At the r²SCAN ΔSCF on r²SCAN+rVV10 geometries level, an O atom (bonded to H and C, and to Zr of the surface; donating an H bond to O) of intact adsorbed hexafluoroacetylacetone (enol) on bare m-ZrO$_2$($\bar{1}$11) surface (at a coverage of 0.75/nm²) (remark: not checked against measurements; at best metastable, as a reacted form is lower) shows a core-level O 1s binding-energy shift (relative to O bonded to H and C in gaseous Hhfac) of -2.06 eV, an initial-state part of the O 1s shift (relative to O bonded to H and C in gaseous Hhfac) of -0.73 eV and a final-state (screening) part of the O 1s shift (relative to O bonded to H and C in gaseous Hhfac) of -1.33 eV.
At the r²SCAN ΔSCF on HSE06 geometries level, an O atom (bonded to 1 H at 0.97 Å and 2 Si at 1.74 to 1.87 Å; bonded to the added H; 1.0 Å into the amorphous SiO2 from the interface) at interstitial H (charge +1; 1.2 Å into the amorphous SiO2 from the interface) in a stack of SiO$_2$ film on the Si(110) substrate (remark: atoms' shifts narrowly missed their lab check; one small model of the interface) shows an O 1s core-level shift relative to the same atom in the defect-free structure of 3.36 eV.
At the r²SCAN ΔSCF level, a Ga antisite on the Zn site neighboring a Li atom occupying a Zn lattice site in monoclinic IGZO (P2/m, no. 10) (Ga and Zn ordered in rows, charge 0, atom: O with 2 Ga at 1.87 to 2.04 Å, 1 Zn at 1.96 Å and 1 Li at 1.97 Å, 2.0 Å from the defect) (remark: such values missed their lab check) shows an O 1s BE shift referenced to the same crystallographic site in the pristine host of -0.36 eV, an O 1s binding energy minus its site-averaged value in the defect-free lattice of -0.29 eV, an initial-state term of ΔE$_B$(O 1s) (defective minus perfect crystal, same site) of -0.46 eV and a screening contribution to the O 1s binding-energy shift with respect to the corresponding site in the pristine crystal of 0.10 eV.
According to r²SCAN ΔSCF, an O atom (bonded to 4 Hf at 2.08 to 2.49 Å; 3.6 Å from the defect's centre; 4.1 Å into the amorphous HfO2 from the electrode's outer plane) at interstitial N (2.1 Å into the amorphous HfO2 from the electrode's outer plane) in a stack of pair of (001) TiN electrodes separated by amorphous HfO$_2$ and amorphous SiO$_2$ (stack enriched in O by 1.7 atoms/nm²) (remark: atoms' shifts narrowly missed their lab check; one small model of the interface; includes a wider rearrangement of the stack; the shift's zero is unsure by a few tenths of an eV) has a shift in the oxygen 1s core-electron binding energy from its mean between 3 and 5.5 Å from the metal in defect-free amorphous HfO$_2$ of -0.49 eV.
At the r²SCAN ΔSCF on r²SCAN+rVV10 geometries level, an O atom (in C12H15HfO; bonded to H and Hf; accepting 2 H bonds from O) of the adsorbed product of the step O-Hf(MeCp)2(OMe)* + H2O + H2O → O-Hf(MeCp)2(OH)* + MeOH + H2O (earlier: Hf(MeCp)2Me(OMe) binds at O-H and loses Me as CH4) on α-cristobalite SiO2(101) with 4.9 single silanols per nm² (coverage 0.61 per nm²) (remark: not checked against measurements; the product may have lower forms) shows an oxygen 1s core-electron binding energy shift (ΔCEBE) from O bonded to 2 H in gaseous H$_2$O of -2.43 eV, an O 1s BE shift, initial-state part (reference: O bonded to 2 H in gas-phase H$_2$O) of 0.50 eV and a final-state relaxation contribution to the O 1s chemical shift from oxygen bonded to 2 hydrogen atoms in the free H$_2$O molecule of -2.93 eV.
At the LAK ΔSCF on r²SCAN geometries level, an O atom (of a hydroxyl; neighbours In at 2.15 Å (which has 5 O), In at 2.17 Å (6 O), In at 2.35 Å (5 O); H at 0.986 Å; 0.99 Å from the defect) at interstitial H (charge -1; as a hydroxyl; nearest metals In at 2.4 Å, In at 2.5 Å, In at 2.6 Å, In at 2.7 Å and In at 2.9 Å) in non-crystalline In–Ga–Zn oxide with [In]:[Ga]:[Zn] = 10:1:1 (remark: a learned potential made the glass; the structure isn't a minimum in HSE06; it may ionize in a larger cell; metals trap two of the electrons, and in HSE06 such forms are almost never as stable as charge +1; includes a lasting rearrangement of the glass; without the cell's charged background, about 0.2 eV higher per unit of positive charge) shows an O 1s core-level shift (CLS) from the mean O binding energy in the pristine film of 1.60 eV.
At the r²SCAN ΔSCF on r²SCAN+rVV10 geometries level, an O atom (in C5H9O2; bonded to C, and to Hf of the surface; one of 2 alike) of reacted tBuCOOH (split into C5H9O2 (on Hf) and H (on O)) on hydroxyl-covered monoclinic HfO$_2$($\bar{1}$11) with OH densities of 2.3 nm⁻² (terminal) and 2.3 nm⁻² (bridging) (at a coverage of 0.76/nm²) (remark: not checked against measurements; other products may be lower) shows a core-level O 1s binding-energy shift (relative to O bonded to C in gaseous tBuCOOH) of -0.74 eV, an initial-state part of the O 1s shift (relative to O bonded to C in gaseous tBuCOOH) of 0.94 eV and a final-state (screening) part of the O 1s shift (relative to O bonded to C in gaseous tBuCOOH) of -1.68 eV.
At the HSE06 ΔSCF on r²SCAN geometries level, the O atom (of those within 4 Å) whose 1s level changes most at an O vacancy (charge 0) in amorphous oxide of Ga and Zn in the atomic ratio 1:2 (remark: not checked against measurements; a learned potential made the glass; some sites include a lasting rearrangement of the glass) shows an average O 1s chemical shift from the mean oxygen binding energy in the defect-free film (7 sites) of -0.03 eV, an O 1s core-level binding energy shift relative to the O average in the defect-free film (minimum over 7 sites) of -0.97 eV, an O 1s core-level binding energy shift relative to the O average in the defect-free film (maximum over 7 sites) of 1.14 eV and a site-to-site variation (1σ) in the O 1s core-level shift across 7 sites of 0.74 eV.
According to HSE06 ΔSCF, an O atom (bonded to 2 Al at 1.75 to 1.77 Å and 1 Ga at 2.17 Å; 4.9 Å from the defect's centre; 1.8 Å into the amorphous Al2O3 from the interface) at an O vacancy (charge 0; 2.8 Å into the amorphous In3GaZn2O8 from the interface) in a stack of amorphous In$_3$GaZn$_2$O$_8$ with an amorphous Al$_2$O$_3$ overlayer (remark: atoms' shifts narrowly missed their lab check; one small model of the interface; includes a wider rearrangement of the stack) has an O 1s core-level shift relative to the same atom in the defect-free structure of 1.09 eV.
At the HSE06 ΔSCF level, an O atom (bonded to 3 Al at 1.76 to 1.87 Å; 1.9 Å from the defect's centre; 3.9 Å into the amorphous Al2O3 from the interface at the Ga face (0001) of GaN) at an O vacancy (charge 0; 2.7 Å into the amorphous Al2O3 from the interface at the Ga face (0001) of GaN) in a stack of Al2O3 on GaN(0001) (remark: atoms' shifts narrowly missed their lab check; one small model of the interface; the glass has partly ordered) shows an O 1s core-level shift relative to the same atom in the defect-free structure of 0.94 eV.
At the LAK ΔSCF on r²SCAN geometries level, an O atom (neighbours Zn at 2.00 Å (which has 5 O), In at 2.16 Å (6 O), In at 2.20 Å (6 O), In at 2.21 Å (6 O); 3.61 Å from the defect) at an O vacancy holding one H (charge -1; as H on metal; the missing O was bonded to 4 In; nearest metals In at 1.7 Å, In at 2.2 Å, In at 2.3 Å, In at 2.6 Å and In at 3.7 Å) in non-crystalline In–Ga–Zn oxide with [In]:[Ga]:[Zn] = 5:1:6 (remark: not checked against measurements; a learned potential made the glass; it may ionize in a larger cell; metals trap two of the electrons, and in HSE06 such forms are almost never as stable as charge +1; without the cell's charged background, about 0.2 eV higher per unit of positive charge) shows an O 1s core-level shift (CLS) from the mean O binding energy in the pristine film of -0.57 eV.
At the HSE06 ΔSCF level, an O atom (bonded to 3 Al at 1.81 to 1.83 Å; 2.4 Å from the defect's centre; 3.9 Å into the amorphous Al2O3 from the interface) at an O vacancy (charge 0; 5.2 Å into the amorphous Al2O3 from the interface) in a stack of amorphous Al$_2$O$_3$ with an amorphous ZrO$_2$ overlayer (remark: atoms' shifts narrowly missed their lab check; one small model of the interface; includes this model's interface dipole) shows an oxygen 1s binding energy minus its average over the interior of the amorphous ZrO$_2$ lacking the defect of 0.98 eV.
According to r²SCAN ΔSCF, an O atom (neighbours Ga at 1.82 Å (which has 4 O), In at 2.05 Å (5 O), In at 2.22 Å (7 O); 2.52 Å from the defect) at an O vacancy holding two H (charge 0; as two H on metals; the missing O was bonded to 1 In and 2 Ga; nearest metals Ga at 1.8 Å, In at 2.2 Å, Ga at 2.5 Å, Ga at 2.9 Å and Ga at 3.5 Å) in amorphous In-Ga oxide (In:Ga = 3:1) (remark: not checked against measurements; a learned potential made the glass) has an O 1s core-level shift (CLS) from the mean O binding energy in the pristine film of -0.20 eV.
According to HSE06 ΔSCF on r²SCAN+rVV10 geometries, an O atom (bonded to C and Hf, and to Al of the surface; O-C 1.42 Å, O-Hf 2.23 Å, O-surface Al 1.78 Å) of intact adsorbed Hf(OMe)4 on a-Al$_2$O$_3$ functionalized with OH at 7.2 groups/nm² (at a coverage of 0.90/nm²) (remark: not checked against measurements; one small patch, and a learned potential made the glass; the surface is metastable, as it has a lower form; partly dissociated, with a bond stretched by over 18%; a bond of the surface opens) has an O 1s core-level shift with respect to O bound to C and Hf in gaseous hafnium tetramethoxide of 0.23 eV.
At the r²SCAN ΔSCF level, a vacancy on the Si sublattice neighboring the H interstitial in sinoite (disilicon dinitride oxide) (charge -3, atom: O with 1 H at 1.00 Å and 1 Si at 1.59 Å, 1.0 Å from the defect) (remark: such values missed their lab check) shows a ΔE$_B$(O 1s) relative to the perfect crystal of -2.53 eV, an initial-state term of ΔE$_B$(O 1s) (defective minus perfect crystal) of -2.64 eV and a final-state contribution to the O 1s core-level shift relative to the perfect crystal of 0.11 eV.
According to LAK ΔSCF on r²SCAN geometries, an O atom (neighbours Zn at 1.97 Å (which has 4 O), Zn at 2.04 Å (4 O), In at 2.09 Å (5 O), In at 2.18 Å (6 O); 2.69 Å from the defect) at an O vacancy holding one H (charge +1; as H on metal; the missing O was bonded to 2 In and 1 Zn; nearest metals In at 2.0 Å, Zn at 2.1 Å, In at 2.2 Å, In at 3.1 Å and Zn at 3.7 Å) in amorphous oxide of In and Zn in the atomic ratio 1:1 (remark: not checked against measurements; a learned potential made the glass; without the cell's charged background, about 0.2 eV higher per unit of positive charge) has an O 1s core-level shift (CLS) from the mean O binding energy in the pristine film of -0.18 eV.